Calculated properties

Compound; Case; Method; Remark; Average Cl–Al ICOHP of added Cl bonded to 1 Al [eV]; Mean Cl-Al bond order (ICOBI) for added Cl bonded to 1 Al
rearranged OH-terminated amorphous Al2O3 after adsorption of 3.6 HCl/nm²; 1.11 nm² supercell; r2SCAN+rVV10; "a rebuilt layer, which a real surface needn't reach; from a provisional projection; one patch of a glass that a learned potential made"; -6.47; 0.73